Computed values

compound & symmetry & case & method & remark & result \\
\hline
As replacing Si at the coincidence heterointerface of the tetragonal polymorph of WSi$_2$, (110) face, and the N-terminated (111) face of TiN & - & 0.71 nm² of interface per solute atom, surface cell ratio 4:9, relative rotation 0.2°, residual TiN strain 1.2% / 0.4% & PBEsol & the same calculation in r2SCAN missed its lab check; an idealized interface, with no sites tried inside the TiN & change in Griffith work of interfacial separation per solute atom (Rice-Wang, negative if embrittling), solute on the WSi$_2$ fracture surface -1.38 eV \\
indium zinc oxide (amorphous, 1 In per 2 Zn) & - & In atom (neighbours O at 2.11, 2.13, 2.13, 2.19, 2.19 and 2.52 Å; nearest metal Zn at 3.09 Å; 3.36 Å from the defect) at interstitial H (charge 0; as H on metal; nearest metals Zn at 1.7 Å, In at 2.4 Å, Zn at 2.8 Å, In at 2.9 Å and Zn at 3.1 Å) & HSE06 on r2SCAN geometries & a learned potential made the glass; the structure isn't a minimum in HSE06; this method's Ga and In couplings were 30 to 70% too small in two measured radicals; the isotropic part lacks core polarization; this form is never the stable one in HSE06 & isotropic part of the ¹¹⁵In hyperfine tensor -34.7 MHz; principal value of A(¹¹⁵In) with the smallest magnitude -33.8 MHz; ¹¹⁵In hyperfine interaction along the principal axis of second-strongest coupling -34.5 MHz; ¹¹⁵In hyperfine coupling tensor principal component (largest in magnitude) -35.8 MHz \\
α-cristobalite SiO2(101) with 4.9 single silanols per nm² & - & reaction O-Si(nPr)Cl2* + H2O → O-SiCl2(OH)* + C3H8 (co-reactant's ligand exchange; following O-H* + Si(nPr)Cl3 → O-Si(nPr)Cl2* + HCl; the grafted Si is bonded to one O of the surface), 1.63 nm² cell & transition-state theory on rev-vdW-DF2//r2SCAN+rVV10 & r2SCAN+rVV10 missed its lab check on barriers; a higher saddle may lie on the way & log10 of the number of barrier crossings per second per free site from the gas at 1 Torr, 100 °C -18.7; log10 of the number of barrier crossings per second per free site from the gas at 1 Torr, 200 °C -14.5; log10 of the number of barrier crossings per second per free site from the gas at 1 Torr, 300 °C -11.7; log10 of the number of barrier crossings per second per free site from the gas at 1 Torr, 400 °C -9.8; lg(k/s⁻¹), adsorbed state → TS, at 100 °C -16.8; lg(k/s⁻¹), adsorbed state → TS, at 200 °C -10.8 \\
Mn at the Σ11 (113)[1$\bar{1}$0] STGB in fcc Ir & - & taking the place of iridium atoms, 1.17 solute atoms per square nanometre & r2SCAN + Landauer transport & this method missed its lab check on pure metals' clean boundaries; what a magnetic solute adds depends strongly on the functional; may not be converged & spin-up channel area-specific resistance 0.657 fΩ m²; AR_↓ 0.695 fΩ m² \\
gas-phase ion-pair formation e⁻ + InH2(SMe) → InH(SMe)⁺ + H⁻ + e⁻ & - & - & CCSD(T)//ωB97X-D3(BJ) & not checked against measurements & reaction threshold energy from thermochemistry at 0 K 8.98 eV \\
(Mg, Hf)-codoped w-GaN with Mg on 8.33% and Hf on 8.33% of cation sites & - & zero pressure, one Ga$_{40}$Mg$_4$Hf$_4$N$_{48}$ SQS, single-domain state & PBEsol & not checked against measurements & elastic constant C$_{11}$ 305 GPa; elastic constant C$_{12}$ 128 GPa; elastic constant C$_{13}$ 102 GPa; elastic constant C$_{33}$ 304 GPa; elastic constant C$_{44}$ 81 GPa \\
rutile TiO$_2$ supercell of 8 formula units with 1 Ti replaced by Be and another 1 Be added interstitially & - & energetically most favorable arrangement found, stress-free (P1), referred to the ideal rutile cell with a ≤ b & PBEsol on r2SCAN+rVV10 geometries & not checked against measurements; the rutile cell is partly reconstructed & average BEC of O along a -2.80 e; average Born effective charge of O along the b axis -2.76 e; average Born effective charge of O along the c axis -3.25 e \\
hydroxylated m-HfO$_2$($\bar{1}$11) slab with 2.3 singly coordinated and 2.3 bridge-bonded OH groups per nm² of surface & - & surface Hf atom (bonded to 6 O, and to Br of the adsorbate; 1.6 Å below the adsorbate-free surface's top heavy atom; one of 3 alike) beside intact adsorbed HfBr4, surface coverage 0.76 nm⁻² & PBEsol ΔSCF on r2SCAN+rVV10 geometries & its lab check passed, but had no case like this; at best metastable, as a reacted form is lower; a bond of the surface opens; less sure for a transition metal in a compound & Hf 4f7/2 chemical shift referenced to the substrate's own Hf 4f7/2 line 0.12 eV \\
asymmetric 40.5° grain boundary (5 -14 3)/(-5 -13 6) (Σ23) in CsCl-type RuAl & - & - & r2SCAN + Landauer transport & this method missed its lab check on pure metals' clean boundaries; a form of nearly equal energy has another resistance & specific resistance 1.39 fΩ m²; average electron reflection coefficient, incident from the (5 $\bar{1}$4 3) grain 64.7 %; average electron reflection coefficient, incident from the ($\bar{5}$ $\bar{1}$3 6) grain 65.5 %; G/A (Landauer) 0.4672 ×10¹⁵ S/m² \\
aqueous [Cd(H2O)7]²⁺ & - & capped trigonal prismatic, singlet & ωB97M-V/SMD//B3LYP-D4 with no outer waters & - & smallest Wiberg bond order among the Cd–OH2 bonds 0.08; largest Cd–water Wiberg bond order 0.10 \\
Zn-doped rocksalt GaN with 12.5% cation substitution and charge-compensating vacancies on 4.17% of the nitrogen sites & - & stress-free, Ga$_{42}$Zn$_6$N$_{46}$ SQS supercell, one configuration & r2SCAN & the same calculation in r2SCAN+rVV10 missed its lab check & energy referenced to the wurtzite polymorph 801.2 meV per formula unit \\
cubic yttrium(III) oxide & - & (H$_{\mathrm{i}}$ + F$_{\mathrm{O}}$) complex, charge state 0 & r2SCAN & - & Q_Y (Bader, single atom at r = 0.5 Å from the defect centre) 2.18 e; Q_O (Bader, single atom at r = 1.9 Å from the defect centre) -1.45 e; Q_O (Bader, single atom at r = 2.2 Å from the defect centre) -1.45 e; Q_O (Bader, single atom at r = 2.7 Å from the defect centre) -1.44 e; Q_Y (Bader, single atom at r = 3.6 Å from the defect centre) 2.20 e; Q_Y (Bader, single atom at r = 3.7 Å from the defect centre) 2.21 e \\
amorphous Ta$_2$O$_5$ surface bearing 4.7 OH groups per nm² & - & reaction O-H* + Ti(NMe2)4 → O-Ti(NMe2)3* + HNMe2 (first ligand exchange), lateral cell area of 1.27 nm² & ωB97M-V//r2SCAN+rVV10 & not checked against measurements; one patch of a glass that a learned potential made & adsorption energy before reaction (negative if bound) -1.45 eV; energy change on going from the separated reactants to the separated products -1.79 eV; E(separated products, best site found) − E(separated reactants) -1.90 eV; pre-desorption reaction energy, from separated reactants to adsorbed products -2.22 eV; product desorption energy 0.43 eV \\
cleavage of iodine from surface-bound SiClI$_2$, with SiClI and I both staying adsorbed, on TaSi$_2$(10$\bar{1}$2) terminated by silicon & - & - & harmonic transition-state theory on optB88-vdW//rev-vdW-DF2 & the same calculation in rev-vdW-DF2 missed its lab check on barriers & base-10 logarithm of the forward reaction rate constant in s⁻¹ at 200 °C 11.7; base-10 logarithm of the forward reaction rate constant in s⁻¹ at 300 °C 11.9; base-10 logarithm of the forward reaction rate constant in s⁻¹ at 400 °C 12.0 \\
gas-phase dissociative ionization e⁻ + Hf(OMe)4(NCMe) → Hf(OMe)4 + MeCN⁺ + 2 e⁻ & - & NCMe: acetonitrile & PBE0-D3(BJ)//ωB97X-D3(BJ) & not checked against measurements & reaction threshold energy from thermochemistry at 0 K 12.06 eV \\
Na & P63/mmc & r2SCAN structure & r2SCAN + Boltzmann transport with a constant relaxation time & this method missed its lab check on Hall coefficients for a constant mean free path & ordinary R$_H$ at 295 K (H ∥ a, low-field limit, negative if electron-like) -2.35 ×10⁻¹⁰ m³/C; 295 K low-field ordinary Hall coefficient (B along c, electrons negative, holes positive) -2.36 ×10⁻¹⁰ m³/C; direction-averaged initial slope dρ_H/dB of the ordinary Hall resistivity at 295 K (negative if electron-like) -2.35 ×10⁻¹⁰ m³/C \\
pristine Co(0001) & - & S atom (in C4H9S; bonded to C, and to 3 Co of the surface) of reacted BuSH (split into C4H9S (on Co) and H (on Co)), surface coverage 1.19 nm⁻² & RPBE ΔSCF on r2SCAN+rVV10 geometries & its lab check passed, but had no case like this; other products may be lower & Fermi-referenced S 2p3/2 XPS binding energy calibrated to a single measured peak 162.13 eV \\
TaNiAs & Pnma, no. 62 & structure optimized with r2SCAN, axes chosen so that c > a > b & r2SCAN & - & product of bulk resistivity and electron mean free path for current along a, with constant mean free path 45.0 ×10⁻¹⁶ Ω m²; ρ₀λ product along b (constant mean free path approximation) 50.9 ×10⁻¹⁶ Ω m²; (ρ₀λ)_c, constant mean free path 51.5 ×10⁻¹⁶ Ω m²; ρ$_{0λ}$ from the directionally averaged conductivity in the constant-mean-free-path approximation 49.0 ×10⁻¹⁶ Ω m² \\
low-density amorphous InGaZnO$_4$ (4.75 g/cm³) & - & O atom (neighbours Zn at 1.83 Å (which has 3 O), Zn at 1.94 Å (4 O), In at 2.03 Å (5 O)), sample 2, generated by quenching, no defect introduced, smeared by 1 eV, energy axis anchored to the peak position measured for ZnO & r2SCAN with half a core hole & such values missed their lab check; a learned potential made the glass & X-ray absorption onset E$_{onset}$ at the O K edge (0.25 Mb criterion) 531.41 eV; centre of gravity of the oxygen K-edge X-ray absorption spectrum over 528–548 eV 538.84 eV; O K-edge XAS peak position (1st of 2 peaks) 533.6 eV; O K-edge photoabsorption peak location (no. 2 of 2) 537.2 eV \\
reaction Co(Me-amd)2* → Co(Me-amd)* + Me-amd* on Al/Co-terminated CoAl(110) & - & Me-amd: N,N'-dimethylacetamidinate & harmonic transition-state theory on rev-vdW-DF2 & this method missed its lab check on barriers; DFT didn't follow the whole path & base-10 logarithm of the forward reaction rate constant in s⁻¹ at 200 °C 8.3; base-10 logarithm of the forward reaction rate constant in s⁻¹ at 300 °C 9.1; base-10 logarithm of the forward reaction rate constant in s⁻¹ at 400 °C 9.6; log10(k$_{rev}$/s⁻¹) at 300 °C, per site at unit coverages 7.1; log10 of the reactive sticking coefficient at 300 °C 0.0 \\
neutral Kr atom interacting with a second neutral Kr atom in vacuum & - & best candidate found for the electronic ground state & scalar-relativistic r2SCAN & - & highest occupied molecular orbital (HOMO) energy at r = 0.3 Å -5.41 eV; highest occupied molecular orbital (HOMO) energy at r = 0.35 Å -4.89 eV; highest occupied molecular orbital (HOMO) energy at r = 0.4 Å -3.85 eV; highest occupied molecular orbital (HOMO) energy at r = 0.45 Å -4.56 eV; highest occupied molecular orbital (HOMO) energy at r = 0.5 Å -5.25 eV; highest occupied molecular orbital (HOMO) energy at r = 0.6 Å -4.38 eV \\
the reaction HCOOH* → COOH* + H* on Mo(111) & - & - & rev-vdW-DF2 & not checked against measurements & surface reaction energy ΔE, each adsorbate in its own cell -0.33 eV \\
bare Si(100) p(2×2) surface with tilted dimers & - & I atom (bonded to Si of the surface) of reacted HI (split into I (on Si) and H (on Si)), surface coverage 0.85 nm⁻² & r2SCAN+rVV10 & other products may be lower & adsorbate–substrate bond distance d(I–Si) 2.47 Å; Δz above the uppermost heavy atom of the adsorbate-free surface 2.0 Å \\
a-Al$_2$O$_3$ with an OH site density of 7.2 sites/nm² & - & reaction O-H* + SiMe3(NEt2) → O-SiMe3* + HNEt2 (SiMe3(NEt2) = (diethylamino)trimethylsilane), lateral cell area 1.11 nm², under 10 Pa of gas & transition-state theory on optB88-vdW//r2SCAN+rVV10 & r2SCAN+rVV10 missed its lab check on sticking probabilities; one patch of a glass that a learned potential made; the slab has a lower form & activation energy of the reaction from the adsorbed state, from the local Arrhenius slope at 250 °C 0.97 eV; log10 of the rate constant from the adsorbed state in s⁻¹ at 250 °C 1.7; log10 k$_r$ (reverse reaction, k$_r$ in s⁻¹) at 250 °C -2.2; lg of the reactive collision probability at the surface at 250 °C -5.9 \\